First-principles data

Compound, Symmetry, Case, Functional, Energy to give off H2 [eV per molecule], Mass that the first step gives off as H2 [%]
K2LiAlH6, R-3m, "species: H2, start: crystal", GGA-PBE, 0.77, 2.56